Simulation summary

## monoclinic S4 Sc1 Ti2 (space group C2/m)
r2SCAN results
remark: With all its spins parallel, the crystal lies 7.3 meV per spin above this order in r2SCAN, which is far less than in the model. So its spins don't follow the model, and none of these values can be relied on
paramagnetic Curie temperature θp: -50 K

## rhombohedral Ca3 S8 Sn1 Sr3 (space group R-3m), holes
HSE06+SOC results
S at carrier concentration 1e+18 cm⁻³ and T = 300 K: 554 uV/K
S at carrier concentration 1e+19 cm⁻³ and T = 300 K: 358 uV/K
S at carrier concentration 1e+20 cm⁻³ and T = 300 K: 179 uV/K
S at carrier concentration 1e+21 cm⁻³ and T = 300 K: 86 uV/K

## tetragonal Co2 Pt1 Y3 (space group P4/mmm)
r2SCAN+SOC results
orbital magnetic moment of platinum with spins along [110]: 0.017 Bohr magnetons
orbital magnetic moment of cobalt with spins along [110]: 0.058 Bohr magnetons

## monoclinic B1 Cu1 Pt3 (space group C2/m)
r2SCAN results
electric field gradient Vzz at B: -0.35 ×10²¹ V/m²